Calculated properties

crystal, symmetry, theory, result
cubic cesium lead bromide, -, r2SCAN+rVV10, change of the mean refractive index with pressure 46.34 10⁻³ per GPa; largest stress-optic coefficient 68.24 per TPa; largest acousto-optic figure of merit for longitudinal sound 101.4 10⁻¹⁵ s³/kg
Tl2Sr, P6_3/mmc, r2SCAN, logarithmic mean energy of the phonons that couple in r2SCAN 6.6 meV; product of λ and the phonons' mean square energy in r2SCAN 17 meV²